Simulation summary

Compound, Case, Method, Remark, Electric quadrupole interaction constant C_Q(⁶⁷Zn) [MHz], EFG asymmetry parameter η
low-density non-crystalline InGaZnO₄ (mass density 5.24 g/cm³), "Zn atom (bonded to 4 O; 2.36 Å from the defect) at interstitial H (charge +1; as a hydroxyl; nearest metals Ga at 2.4 Å, Zn at 2.4 Å, In at 3.1 Å, Ga at 3.3 Å and Ga at 3.3 Å)", DFT (r2SCAN), such values missed their lab check; a learned potential made the glass, 33.8, 0.05